DFT results

orthorhombic CoGe2 in Cmce, no. 64, (001) surface, top layer half a plane of Ge, then Ge
functional: r2SCAN meta-GGA
work function: 4.7 eV

tetragonal Cu2MoS4 in P-42m, no. 111, vanadium incorporated on the Cu sublattice, in the growth that favours it most
functional: r²SCAN+rVV10 with HSE06 band edges
remark: further charges may be stable
formation energy with Fermi level in mid gap: 2.42 eV